reduced-density amorphous InGaZnO4 (ρ = 5.53 g cm⁻³), O atom (bonded to 1 In and 2 Zn; 3.62 Å from the defect) at an O vacancy (charge +2; the missing O was bonded to 2 In, 1 Ga and 1 Zn; nearest metals Ga at 2.2 Å, In at 2.3 Å, In at 2.6 Å, Zn at 3.7 Å and Zn at 3.7 Å)
functional: r2SCAN meta-GGA
remark: such values missed their lab check; a learned potential made the glass; includes a lasting rearrangement of the glass
quadrupole coupling C_Q of ¹⁷O: 6.49 MHz
field-gradient asymmetry η: 0.15